First-principles data

## rhombohedral Bi2MgTe4 (R-3m)
r2SCAN + SOC results
remark: The undoped crystal's own electrons and holes change the coefficient by 10 μV/K or more up to 10¹⁸ per cm³ at 300 K, up to 10¹⁹ at 600 K and up to 10²⁰ at 900 K, and the second set's often at heavier doping and lower temperature too. Those values, of which some even have their sign reversed, hang on the gap, and on giving electrons and holes the same relaxation time. r2SCAN usually makes a gap too narrow. HSE06 gives these bands a gap of 0.16 eV
undoped electrical conductivity over relaxation time at 300 K: 0.099 ×10¹⁸ per Ω m s
undoped electrical conductivity over relaxation time at 600 K: 0.63 ×10¹⁸ per Ω m s
undoped electrical conductivity over relaxation time at 900 K: 1.5 ×10¹⁸ per Ω m s